{"formula": "TiO2 (α-PbO2 prototype, 16 f.u.) with 1 Nd-for-Ti and 1 Ta-for-Ti substitutions", "case": "most stable of the configurations tested, unstressed", "xc": "DFT-LDA", "remark": "the same calculation in r2SCAN+rVV10 missed its lab check; the rutile cell is partly reconstructed; the rutile cell can't hold a distortion that may lower it; the α-PbO2-type cell is partly reconstructed; these methods wrongly put other TiO2 phases below rutile; the α-PbO2-type cell's phonons weren't tested", "relative phase energy E − E(rutile) [meV per formula unit]": -72.7}
{"formula": "TiO2 (anatase, 16 f.u.) with Ti partially replaced by 1 Y and 1 V", "case": "most stable of the configurations tested, unstressed", "xc": "GGA-PBEsol", "remark": "the same calculation in r2SCAN+rVV10 missed its lab check; the rutile cell can't hold a distortion that may lower it; these methods wrongly put other TiO2 phases below rutile", "relative phase energy E − E(rutile) [meV per formula unit]": -50.2}